Simulation summary

clean molybdenum (110) surface, reaction HfCl4 → HfCl3* + Cl* at a full inhibitor layer of 3-hexyne (bound by hexyne → C6H9* + ½ H2; 3.3 per nm²), less one molecule per cell,, in-plane cell area 1.54 nm², pressure of the gas 10 Pa | transition-state theory on optB88-vdW//r2SCAN+rVV10 (remark: not checked against measurements; from a constrained structure, not a true saddle; the rate leaves out the wait in a deeper state, so may be far too fast; the top may be a constrained point on the way into the layer; with estimated vibrations) | common logarithm of the net per-site reaction rate in s⁻¹ at 150 °C, competition from other reactions ignored 1.4 | common logarithm of the net per-site reaction rate in s⁻¹ at 250 °C, competition from other reactions ignored 1.2 | common logarithm of the net per-site reaction rate in s⁻¹ at 350 °C, competition from other reactions ignored 0.1
Al(C₂H₅)Cl₂ on Al/Co-terminated CoAl(110) | optB88-vdW//rev-vdW-DF2 (remark: the same calculation in rev-vdW-DF2 missed its lab check on binding energies; some starts fell apart, so it may be short-lived) | harmonic Gibbs free energy of adsorption at 10 Pa and 200 °C -0.55 eV | harmonic Gibbs free energy of adsorption at 10 Pa and 300 °C -0.29 eV | harmonic Gibbs free energy of adsorption at 10 Pa and 400 °C -0.03 eV